Simulation summary

[r2SCAN] cubic YMg [Pm-3m], on the lattice of YZn: electron-phonon coupling constant λ = 0.542, electron mean free path at room temperature = 2.711 nm
[PBEsol] trigonal MgZn2O3 [P3m1], +0.5% uniaxial strain along [0001]: Hill shear modulus = 41.19 GPa, Young's modulus (Voigt–Reuss–Hill average) = 112.2 GPa, elastic modulus C11 = 212.6 GPa, elastic modulus C12 = 108.0 GPa, elastic modulus C13 = 89.27 GPa